Simulation summary

| formula | case | theory | remark | transition-state Co–O bond length for the bond being broken [Å] | ν_imag of the transition state (magnitude, slab frozen) [cm-1] | net Bader charge of the adsorbate at the transition state [e] | zero-point vibrational energy correction to the forward reaction barrier [eV] |
|---|---|---|---|---|---|---|---|
| the reaction Co(acac)2* → Co(acac)* + acac* on Si-terminated CoSi2(111) precovered with 2.7 acac per nm² | 1.49 nm² cell, acac: acetylacetonate | rev-vdW-DF2 | the barrier may be far too high, as the path may not begin at the reactant's lowest pose; the layer rearranges into a higher form than its reference, and a lower one may exist; the search may have missed a lower arrangement of the layer | 2.51 | 63 | -2.29 | -0.06 |